Computed values

At the PBEsol level, W2MoCrC4 (Pmm2) (-1% biaxial strain in the (001) plane) shows a longest Cr–X distance (X = first-shell neighbor) of 2.114 angstrom and a (001) out-of-plane strain of 0.656 %.
At the PBEsol level, HfZr2Cr (Pmmm) (-1% biaxial strain in the (010) plane) shows a longest Cr–X distance (X = first-shell neighbor) of 3.414 angstrom and a (010) out-of-plane strain of 1.060 %.
According to PBE, CrTi2TaC4 (Cmmm, orthorhombic) (+1% [001] uniaxial strain) has a longest Cr–X distance (X = first-shell neighbor) of 2.134 angstrom and a mean strain normal to the load axis of -0.205 %.
According to PBEsol, YCr5Fe7 (Imm2, orthorhombic) (ε_biax = -1% in the (001) plane) has a longest Cr–X distance (X = first-shell neighbor) of 2.593 angstrom and a (001) out-of-plane strain of 0.712 %.
According to r²SCAN, TaWCr2P4 (Amm2, orthorhombic) (under 6 GPa pressure) has a longest Cr–X distance (X = first-shell neighbor) of 2.362 angstrom and a ΔV/V_0 of -2.678 %.
According to PBEsol, CrB (Cmcm) (-0.8% biaxial strain in the (001) plane) has a longest Cr–X distance (X = first-shell neighbor) of 2.228 angstrom and a (001) out-of-plane strain of 0.458 %.
According to PBE, NbCr2RuCN (Pm) (-1% biaxial strain in the (001) plane) has a longest Cr–X distance (X = first-shell neighbor) of 2.001 angstrom and a (001) out-of-plane strain of 0.733 %.
At the PBE+D3(BJ) level, chromium(II) iodide (P21, monoclinic) (-3% [100] uniaxial strain) shows a longest Cr–X distance (X = first-shell neighbor) of 2.723 angstrom and a mean strain normal to the load axis of 0.845 %.
At the PBEsol level, CrTaS4 (Cmmm) (+1.5% uniaxial strain along [010]) shows a longest Cr–X distance (X = first-shell neighbor) of 2.414 angstrom and a mean strain normal to the load axis of -0.212 %.
According to PBEsol, CrFe4 (C2/m) (+1.2% uniaxial strain along [001]) (remark: doubtful) has a longest Cr–X distance (X = first-shell neighbor) of 2.448 angstrom and a mean strain normal to the load axis of -0.288 %.
According to PBE, CrFeAlSb (P21, monoclinic) (-1% [001] uniaxial strain) has a longest Cr–X distance (X = first-shell neighbor) of 3.124 angstrom and a mean strain normal to the load axis of 0.276 %.
According to PBEsol, CrTiCN (Cm, monoclinic) (ε_biax = +3% in the (001) plane) has a longest Cr–X distance (X = first-shell neighbor) of 2.129 angstrom and a (001) out-of-plane strain of -1.689 %.